First-principles data

Formula & Symmetry & Functional & Average nearest-neighbor distance at the 11-coordinate Co site [Å] \\
\hline
cobalt digermanide & C2/m, no. 12 & r²SCAN & 2.653 \\